| Crystal | System | Method | Isotropic ¹¹B hyperfine coupling a [MHz] | Axial ¹¹B hyperfine coupling b (A∥ = a + 2b) [MHz] | Quadrupole coupling eQVzz/h of ¹¹B [MHz] | Net spin on the atom (in its Voronoi cell) [electrons] |
|---|---|---|---|---|---|---|
| c-BN | nearest-neighbor Be_B–V_N pair, charge +1, spin 1/2, about C3v symmetry, nucleus: B with 3 N at 1.49 Å, with the most spin, mean of 3 alike | PBEsol on HSE06 geometries | 14.1 | 10.9 | 3.17 | 0.185 |